ScHfZr2P4 (space group P2/m) | DFT (r2SCAN) | Hf quadrupolar coupling constant C_Q (absolute value): 203 MHz | highest-frequency Hf NQR line: 42.9 MHz
RbLiPdCl6 (space group P312) | r2SCAN+rVV10 | Li quadrupolar coupling constant C_Q (absolute value): 0.024 MHz | highest-frequency Li NQR line: 0.012 MHz | main component V_zz of the EFG tensor at Cl: 27.3 ×10²¹ V/m² | asymmetry parameter of the electric field gradient at Cl: 0.15 | Cl quadrupolar coupling constant C_Q (absolute value): 53.9 MHz | highest-frequency Cl NQR line: 27.0 MHz
CaLa6OsI12 (space group R-3) | r2SCAN+rVV10 | La quadrupolar coupling constant C_Q (absolute value): 20.9 MHz | highest-frequency La NQR line: 4.38 MHz
RbHIBr (space group Pm) | r2SCAN+rVV10 | H quadrupolar coupling constant C_Q (absolute value): 0.037 MHz | highest-frequency H NQR line: 0.028 MHz | main component V_zz of the EFG tensor at I: 32.2 ×10²¹ V/m² | asymmetry parameter of the electric field gradient at I: 0.01 | I quadrupolar coupling constant C_Q (absolute value): 535 MHz | highest-frequency I NQR line: 160 MHz
Na2SrCeBr8 (space group P2/m) | r2SCAN+rVV10 | Sr quadrupolar coupling constant C_Q (absolute value): 59.4 MHz | highest-frequency Sr NQR line: 9.74 MHz
gillespite-type SrCrSi4O10 | r2SCAN+U | Cr quadrupolar coupling constant C_Q (absolute value): 24.0 MHz | highest-frequency Cr NQR line: 12.0 MHz | main component V_zz of the EFG tensor at Si: -3.07 ×10²¹ V/m² | asymmetry parameter of the electric field gradient at Si: 0.28
Y6GeAs2S3 (space group C2/m) | DFT (r2SCAN) | As quadrupolar coupling constant C_Q (absolute value): 13.6 MHz | highest-frequency As NQR line: 6.82 MHz
K2Li2ZrO4 (space group C2/m) | DFT (r2SCAN) | Li quadrupolar coupling constant C_Q (absolute value): 0.087 MHz | highest-frequency Li NQR line: 0.049 MHz | main component V_zz of the EFG tensor at Zr: 10.6 ×10²¹ V/m² | asymmetry parameter of the electric field gradient at Zr: 0.50 | Zr quadrupolar coupling constant C_Q (absolute value): 45.2 MHz | highest-frequency Zr NQR line: 13.0 MHz
V4CrCo (space group P4/mmm) | DFT (r2SCAN) | Co quadrupolar coupling constant C_Q (absolute value): 30.7 MHz | highest-frequency Co NQR line: 6.58 MHz
La3IrAl3Si2 (space group P-62m) | DFT (r2SCAN) | Al quadrupolar coupling constant C_Q (absolute value): 10.4 MHz | highest-frequency Al NQR line: 3.08 MHz | main component V_zz of the EFG tensor at Si: -4.96 ×10²¹ V/m² | asymmetry parameter of the electric field gradient at Si: 0.00
EuPdSi3 (space group I4mm) | DFT (r2SCAN) | Pd quadrupolar coupling constant C_Q (absolute value): 33.2 MHz | highest-frequency Pd NQR line: 9.95 MHz
KHTeO3 (space group P-1) | DFT (r2SCAN) | H quadrupolar coupling constant C_Q (absolute value): 0.190 MHz | highest-frequency H NQR line: 0.146 MHz | main component V_zz of the EFG tensor at Te: -52.9 ×10²¹ V/m² | asymmetry parameter of the electric field gradient at Te: 0.62
Hf5ZnBi3 (space group P63/mcm) | DFT (r2SCAN) | Bi quadrupolar coupling constant C_Q (absolute value): 99.5 MHz | highest-frequency Bi NQR line: 16.5 MHz
GdMnGe2O7 (space group Cmme) | r2SCAN+U | Mn quadrupolar coupling constant C_Q (absolute value): 20.0 MHz | highest-frequency Mn NQR line: 5.98 MHz | main component V_zz of the EFG tensor at Ge: -10.1 ×10²¹ V/m² | asymmetry parameter of the electric field gradient at Ge: 0.31 | Ge quadrupolar coupling constant C_Q (absolute value): 47.6 MHz | highest-frequency Ge NQR line: 7.88 MHz
TaNi2B2 (space group I4/mmm) | DFT (r2SCAN) | Ni quadrupolar coupling constant C_Q (absolute value): 6.16 MHz | highest-frequency Ni NQR line: 3.12 MHz | main component V_zz of the EFG tensor at B: -0.20 ×10²¹ V/m² | asymmetry parameter of the electric field gradient at B: 0.06 | B quadrupolar coupling constant C_Q (absolute value): 0.196 MHz | highest-frequency B NQR line: 0.098 MHz
TbCrO4 (space group I4_122) | r2SCAN+U | O quadrupolar coupling constant C_Q (absolute value): 2.65 MHz | highest-frequency O NQR line: 0.707 MHz
W2Mn5SiB2 (space group P4/mbm) | DFT (r2SCAN) | B quadrupolar coupling constant C_Q (absolute value): 0.347 MHz | highest-frequency B NQR line: 0.173 MHz
TiNiRhSn (space group I-4m2) | DFT (r2SCAN) | Ni quadrupolar coupling constant C_Q (absolute value): 16.5 MHz | highest-frequency Ni NQR line: 8.26 MHz | main component V_zz of the EFG tensor at Rh: -3.34 ×10²¹ V/m² | asymmetry parameter of the electric field gradient at Rh: 0.00 | main component V_zz of the EFG tensor at Sn: 7.44 ×10²¹ V/m² | asymmetry parameter of the electric field gradient at Sn: 0.00
LaPdCrO6 (space group P-31c) | DFT (r2SCAN) | Cr quadrupolar coupling constant C_Q (absolute value): 28.4 MHz | highest-frequency Cr NQR line: 14.2 MHz | main component V_zz of the EFG tensor at O: 7.67 ×10²¹ V/m² | asymmetry parameter of the electric field gradient at O: 0.72 | O quadrupolar coupling constant C_Q (absolute value): 4.74 MHz | highest-frequency O NQR line: 1.31 MHz
CsAlP2Se3S4 (space group C2) | r2SCAN+rVV10 | Al quadrupolar coupling constant C_Q (absolute value): 2.60 MHz | highest-frequency Al NQR line: 0.760 MHz | main component V_zz of the EFG tensor at P: 2.41 ×10²¹ V/m² | asymmetry parameter of the electric field gradient at P: 0.34
BaTiS3 (space group P2_1/m) | r2SCAN+rVV10 | Ti quadrupolar coupling constant C_Q (absolute value): 10.3 MHz | highest-frequency Ti NQR line: 2.11 MHz
Sr2Pd4In3Sb (space group P-4m2) | DFT (r2SCAN) | Sb quadrupolar coupling constant C_Q (absolute value): 177 MHz | highest-frequency Sb NQR line: 53.0 MHz
BaAcON (space group Pca2_1) | r2SCAN+rVV10 | N quadrupolar coupling constant C_Q (absolute value): 0.494 MHz | highest-frequency N NQR line: 0.391 MHz
Ca2IrPtN (space group P4/mmm) | DFT (r2SCAN) | N quadrupolar coupling constant C_Q (absolute value): 2.12 MHz | highest-frequency N NQR line: 1.59 MHz